crystal  symmetry  functional  result
LaCoSi2  Cmcm, No. 63  r²SCAN  shear modulus 62 GPa; modulus of elasticity 156 GPa
ScInTeO6  P321, No. 150  r²SCAN  theoretical band gap Eg 3.11 eV
SbSe2  C2/m, No. 12  DD-r2SCANH with spin-orbit coupling  energy by which the lowest direct gap exceeds the band gap with the DD-r2SCANH functional 0.08 eV
SrHf(BO3)2  R-3, No. 148  HSE06  ion-clamped dielectric constant 3.00; lowest zone-centre optical mode frequency 111 cm-1; maximum phonon frequency ω_max at Γ (with NAC) 1421 cm-1